Simulation summary

C migration by the interstitial mechanism in Ta4N5 (space group I4/m) (on the way C takes a site of N and pushes that atom out) was studied in RPBE on rescaled r²SCAN geometries (remark: not checked against measurements), where its migration energy Em along [001] excluding zero-point energy equals 2.82 eV and its ZPE-corrected migration barrier in the [001] direction (ZPE from r2SCAN) equals 2.77 eV.